monoclinic C$_{2}$MgN$_{2}$Se$_{2}$ in No. 14, at 4.5 GPa by r2SCAN+D3(BJ) (remark: doubtful) → CBM effective mass 1.08 mₑ
triclinic C$_{6}$H$_{8}$F$_{4}$Hg$_{2}$N$_{2}$ in No. 2 by optB88-vdW → CBM effective mass 1.43 mₑ
monoclinic InTeBr in No. 12 by rev-vdW-DF2 → CBM effective mass 0.62 mₑ
Sn2TiSSe5 in P3m1 by mBEEF (remark: doubtful) → CBM effective mass 0.49 mₑ
rhombohedral Sn$_{2}$RbKO$_{3}$ in No. 166 by rSCAN → CBM effective mass 0.31 mₑ
hexagonal AgHF$_{2}$ in No. 194 by r²SCAN → CBM effective mass 0.57 mₑ
rhombohedral SnGa$_{2}$ZnO$_{6}$ in No. 146 by r²SCAN → CBM effective mass 0.23 mₑ
monoclinic SnSr$_{2}$S$_{3}$ in No. 15 by optB88-vdW (remark: doubtful) → CBM effective mass 0.40 mₑ